| Formula | Space group | System | Functional | Remark | Result | lab value |
|---|---|---|---|---|---|---|
| Zr2Pd2InP | I-42d | (100) plane strained biaxially by +2.25% | HSE06 | - | calculated lowest direct bandgap 0.590 eV; median optical transition energy 2.723 eV | - |
| C7H5Br2NO2 | P-1 | - | r²SCAN | doubtful | CBM effective mass 5.55 mₑ | - |
| Ta2Cu | Fmmm | - | PBEsol | - | mean density of states in a window of roughly ±0.2 eV centred on E_F 0.710 states/eV per atom; mean carrier speed at the Fermi energy 4.893 10⁵ m/s | - |
| TiCu3 | Pm-3m | - | r²SCAN+SOC | - | calculated band gap E_g 0.00 eV | - |
| MgHg4SeTe4 | Imm2 | - | r²SCAN | - | volume per atom 34.0 Å³ per atom | - |
| Mo5Pd | Cmmm | - | r²SCAN | - | calculated band gap E_g 0.00 eV | - |
| Sr2CoPd3Ga4 | P-4m2 | - | PBEsol+SOC | - | mean density of states in a window of roughly ±0.2 eV centred on E_F 0.562 states/eV per atom; highest spin moment of any atom 0.111 μ_B; maximum absolute local orbital moment 0.005 μ_B | - |
| V3AlN | Cmcm | lattice parameters set to V3GaN values | r²SCAN | - | calculated band gap E_g 0.00 eV | - |
| VWSi2C4 | P3m1 | on the lattice of NbWSi2C4 | HSE06 | - | mean density of states in a window of roughly ±0.2 eV centred on E_F 0.232 states/eV per atom | - |
| HfVSn2S8 | P3m1 | - | r²SCAN+D3(BJ) | - | volume per atom 21.4 Å³ per atom | - |
| Ag2CoGeSe4 | Pmn21 | 90° magnetic spiral | LDA | doubtful: this method may have relaxed the cell to another structure than the given one | mean density of states in a window of roughly ±0.4 eV centred on E_F 0.579 states/eV per atom; highest spin moment of any atom 1.532 μ_B; relative energy vs. the run started with all spins parallel -24.52 meV per Co atom | - |
| AlGa2N2P | Imm2 | - | r²SCAN | - | volume per atom 13.7 Å³ per atom | - |
| FePtP6 | C2/m | - | r²SCAN | - | mean density of states in a window of roughly ±0.4 eV centred on E_F 0.072 states/eV per atom | - |
| CrB-type ScSi | - | pressure: 4 GPa | vdW-DF | - | volume per atom 18.1 Å³ per atom | - |
| Sr3PbCu2O6 | P-1 | P-1 order with 39% unlike pairs | HSE06 | doubtful: this method may have relaxed the cell to another structure than the given one | volume per atom 14.8 Å³ per atom | - |
| Sc2Cu2In | P4/mbm | - | r²SCAN | - | volume per atom 18.0 Å³ per atom | - |
| MnCoC2 | Pm | - | r²SCAN | - | mean density of states in a window of roughly ±0.2 eV centred on E_F 0.426 states/eV per atom; mean carrier speed at the Fermi energy 3.214 10⁵ m/s; degree of spin polarisation around E_F 11.28 %; highest spin moment of any atom 3.071 μ_B | - |
| Al7PAs2Sb4 | R3m | pressure: 4 GPa | HSE06 | - | dilatation ΔV/V -5.389 % | - |
| BaLi4Sb2 | R-3m | - | PET-OMat-S (machine-learned potential) | - | formation enthalpy -0.78 eV atom⁻¹ | - |
| ilmenite-type LiNbO3 | - | - | HSE06 | - | calculated lowest direct bandgap 5.619 eV | LiNbO3 (R3c): smallest direct gap = 4.0 eV (single crystal, 298 K, direct transition) |
| TaV2WTe8 | Imm2 | - | rVV10 | - | total magnetic moment per atom 0.15 μB/atom | - |
| SrTl2MoWO8 | R3m | - | PET-OMAD-S (machine-learned potential) | - | lowest optical phonon frequency at Γ (imaginary shown as negative) -54.78 cm^-1 | - |
| BaHOBr | P63mc | lattice parameters set to SrHOBr values | PBEsol | - | shear modulus (VRH average) 11.27 GPa; aggregate Young's modulus Y (VRH) 31.73 GPa; elastic constant C11 69.22 GPa; elastic constant C12 55.89 GPa; elastic constant C13 41.69 GPa | - |
| Cd2Mn2SeTe3 | P3m1 | - | HSE06 | - | total magnetic moment per atom 1.25 μB/atom | - |